HgB4O6F2 (P-1); HSE06; theoretical energy band gap: 4.95 eV
ScAgBaSeS2 (Cmcm); r2SCAN; theoretical energy band gap: 1.39 eV
MgY2Se4 (Pnma); HSE06; theoretical energy band gap: 2.92 eV
C20H28N6O6S2 (P-1); HSE06; theoretical energy band gap: 3.81 eV
double perovskite UCoSr2O6; HSE06; theoretical energy band gap: 2.99 eV
Mn6SrAs4 (P-6m2); HSE06; theoretical energy band gap: 0.05 eV
YCo9Si2 (I41/amd); r2SCAN; theoretical energy band gap: 0.00 eV
Pu3Na3SbSe8 (R-3m); HSE06; theoretical energy band gap: 0.00 eV